[WC] moissanite-6H (carborundum) (remark: doubtful: it includes the strain energy of another functional's geometry): energy of formation = -0.26 eV per atom [experiment: formation enthalpy = -65.2 kJ/mol (6H, 298 K)]
[LAK] GeSiCSn in R3m (remark: doubtful: it includes the strain energy of another functional's geometry): energy of formation = 0.59 eV per atom
[vdW-DF] Nb2Mo2CN3 in P3m1: energy of formation = -0.77 eV per atom
[DFT (LDA)] VN in P63/mmc, started as NiAs type (remark: doubtful: it includes the strain energy of another functional's geometry): energy of formation = -1.54 eV per atom [experiment: VN (B1, Fm-3m): formation enthalpy = -217.3 kJ/mol]
[DFT-PBEsol] TiSiC2 in P3m1: energy of formation = -0.11 eV per atom
[SevenNet-l3i5 (machine-learned potential)] CuFe5Se6 in P-3m1: energy of formation = -0.13 eV per atom
[DFT-PBE] BeZnO2 in P3m1: energy of formation = -1.93 eV per atom
[DFT (r2SCAN)] Cu2OSe in P3m1 (remark: doubtful: it includes the strain energy of another functional's geometry): energy of formation = -0.21 eV per atom
[DFT-PBE] Hf4WC5 in R-3m: energy of formation = -0.79 eV per atom
[DFT (r2SCAN)] W2MoGe2Si4 in C2/m: energy of formation = -0.21 eV per atom
[DFT (LDA)] AuCuNiSn in Pmn21: energy of formation = -0.06 eV per atom
[DFT (LDA)] Sb2SSeTe in R3m: energy of formation = -0.19 eV per atom
[DFT-PBEsol] Ta4InTe4Se4 in F-43m: energy of formation = -0.55 eV per atom
[PET-OMat-S (machine-learned potential)] VNbC in P3m1: energy of formation = -0.45 eV per atom
[PBE+U] Cs2RbCoO3 in P213: energy of formation = -1.50 eV per atom
[PET-OMat-S (machine-learned potential)] SnSiC2 in P63mc: energy of formation = 0.41 eV per atom
[SevenNet-l3i5 (machine-learned potential)] CeFeCoGe2 in I-4m2: energy of formation = -0.56 eV per atom
[PET-OMat-S (machine-learned potential)] ScB3N4 in Pmm2 (remark: doubtful: it includes the strain energy of another functional's geometry): energy of formation = -0.51 eV per atom
[DFT-PBE] PdNi3Sn2Si2 in Pm: energy of formation = -0.30 eV per atom
[DFT-PBEsol] CsCrP2Se7 in C2 (remark: doubtful: it includes the strain energy of another functional's geometry): energy of formation = -0.36 eV per atom
[DFT-PBE] CrMoN2 in P-3m1: energy of formation = -0.45 eV per atom
[DFT (r2SCAN)] Be3CdS2Te2 in R3m: energy of formation = -0.65 eV per atom
[DFT (r2SCAN)] LiIn3 in P63/mmc: energy of formation = -0.19 eV per atom
[MACE-MPA-0 (machine-learned potential)] RhCoCuAl in F-43m: energy of formation = -0.34 eV per atom
[r2SCAN+rVV10] Hg3Bi2S2Cl8 in C2/m (remark: doubtful: it includes the strain energy of another functional's geometry): energy of formation = -0.93 eV per atom
[PBE+U] RuCr2O6 in P42/mnm: energy of formation = -1.90 eV per atom
[DFT-PBEsol] CoCu in P-6m2: energy of formation = 0.16 eV per atom
[PBE+U] KBa2Ni3O6 in Fmmm: energy of formation = -1.70 eV per atom
[PET-OMat-S (machine-learned potential)] Ag4PdCuSn2 in Pm: energy of formation = -0.08 eV per atom
[PBE+U] EuNdTbO4 in Pnma: energy of formation = -3.63 eV per atom
[PET-OMat-S (machine-learned potential)] TaSiC2 in P3m1, ordered, space group P3m1, 38% unlike pairs: energy of formation = 0.04 eV per atom
[r2SCAN+D4] GaAlNSb in R3m (remark: doubtful: it includes the strain energy of another functional's geometry): energy of formation = -0.16 eV per atom